formula; space group; case; method; anisotropic Eliashberg T_c (r2SCAN, with any spin-orbit correction) [K]
beta′-AgZn; Pm-3m, #221; -; anisotropic Eliashberg theory in r2SCAN; 0.2
NiRu3Al4; Im-3m, #229; spin-orbit: if heavy; anisotropic Eliashberg theory in r2SCAN; 0.0